First-principles data

- Au3InSb2 in Cmcm, orthorhombic, -1% uniaxial strain along [100]: PBEsol reflectance at 589 nm 78.25 %, refractive index at 589 nm 1.770, extinction coefficient at 589 nm 4.988, refractive index at 193 nm 0.961, extinction coefficient at 193 nm 1.866
- Zr4HgC2Bi in P-6m2, hexagonal: r2SCAN reflectance at 589 nm 53.90 %, refractive index at 589 nm 2.422, extinction coefficient at 589 nm 3.050, refractive index at 193 nm 1.829, extinction coefficient at 193 nm 2.158
- CaCu4SbAs in Cmmm, orthorhombic, at 12 GPa: PBEsol reflectance at 589 nm 53.18 %, refractive index at 589 nm 3.481, extinction coefficient at 589 nm 3.108, refractive index at 193 nm 1.573, extinction coefficient at 193 nm 1.986
- ordered Ge0.5Sn0.5STe in P-3m1, trigonal, on the lattice of HfSnS2Te2: LDA reflectance at 589 nm 40.48 %, refractive index at 589 nm 2.832, extinction coefficient at 589 nm 2.085, refractive index at 193 nm 1.164, extinction coefficient at 193 nm 1.912
- Hg2ZnSeTe2 in P3m1, trigonal, at 6 GPa: r2SCAN reflectance at 589 nm 32.44 %, refractive index at 589 nm 3.423, refractive index at 193 nm 1.704, extinction coefficient at 193 nm 2.295
- graphite (C) in P63/mmc: rVV10 reflectance at 589 nm 27.70 %, refractive index at 589 nm 2.543, extinction coefficient at 589 nm 1.231, refractive index at 193 nm 0.949, extinction coefficient at 193 nm 0.393; vs experiment: refractive index = 2.5 (graphite, at 589 nm)
- AlHf2NbO8 in I-4m2, tetragonal, -1.6% biaxial strain in the (001) plane: HSE06+BSE reflectance at 589 nm 13.81 %, refractive index at 589 nm 2.183
- SrPbSn2O6 in I-42m: HSE06+BSE reflectance at 589 nm 15.81 %, refractive index at 589 nm 2.320